| Crystal | Case | Method | Remark | Result |
|---|---|---|---|---|
| the aqueous cleavage of the Si-H bond of SiH(SiH3)2-H (a cluster model of silicon) by HF with HCl | 3 further explicit waters, etchant at 1 mol/L, its parts already together, direct path with no adduct | r2SCAN-D4/SMD//B3LYP-D4 | this method missed its lab check | Δ‡G at 25 °C (greatest increase from the reactants or any preceding local minimum) 86.2 kJ/mol; lg(k/s⁻¹) per bond from Eyring theory at 25 °C and c(preassociated etchant) = 1 mol/L -2.3 |
| aqueous-phase reaction of HF with the borosilicate glass cluster model Si(OH)3-OB(OH)3⁻ that breaks the Si–O bond | 3 further explicit waters, etchant at 1 mol/L, associative path | ωB97M-V/C-PCM//B3LYP-D4 | this method missed its lab check | Δ‡G at 25 °C (greatest increase from the reactants or any preceding local minimum) 74.1 kJ/mol; log10 of the reaction rate per bond in 1/s from the Eyring equation at 25 °C with 1 M etchant -0.2 |
| Si–F bond cleavage in SiH3-F via acid hydrolysis with H3O⁺ in water | 3 further explicit waters, etchant at 1 mol/L, associative path | LC-ωPBE-D3(BJ)/SMD//B3LYP-D4 | this method missed its lab check; probably too high, as the hydronium must stay beside the bond | Δ‡G at 25 °C (greatest increase from the reactants or any preceding local minimum) 69.6 kJ/mol; log10 of the reaction rate per bond in 1/s from the Eyring equation at 25 °C with 1 M etchant 0.6 |
| the aqueous cleavage of the Sn-O bond of Sn(CH3)(OH)2-OSn(OH)2CH3 (a cluster model of a tin-oxo resist) by water (helped by NH3) | 3 further explicit waters, etchant at 1 mol/L, hydrolysis | ωB97M-V/C-PCM//B3LYP-D4 | this method missed its lab check; rough, as its top isn't a saddle; the metal has fewer neighbors than in many solids, so may react far more easily than its film; the metal may hold too few waters; ωB97M-V's barriers on metals are below measured ones; forms with a further bridge, which can be much lower, were left out | Δ‡G at 25 °C (greatest increase from the reactants or any preceding local minimum) 28.6 kJ/mol; log10 of the reaction rate per bond in 1/s from the Eyring equation at 25 °C with 1 M etchant 7.8 |